Calculated properties

Within ωB97X-D3(BJ), the bimolecular oxidative-addition reaction between Pt(CH2CHCH2)2(g) and NH3(g) producing PtH(CH2CHCH2)2(NH2)(g) is found to have a q_Hirshfeld(Pt) in the first reactant of 0.27 e, an internuclear distance of the reacting N–H bond in the second reactant of 1.01 Å, a Mayer bond order (MBO) of the reactive N–H bond in the second reactant of 1.00 and a net atomic charge of N in the second reactant from Hirshfeld analysis of -0.33 e. Within ωB97X-D3(BJ), the bimolecular oxidative-addition reaction between PtCl2(CO)2(g) and CH4(g) producing PtH(CH3)Cl2(CO)2(g) is found to have a q_Hirshfeld(Pt) in the first reactant of 0.33 e, an internuclear distance of the reacting C–H bond in the second reactant of 1.10 Å, a Mayer bond order (MBO) of the reactive C–H bond in the second reactant of 1.00 and a net atomic charge of C in the second reactant from Hirshfeld analysis of -0.17 e.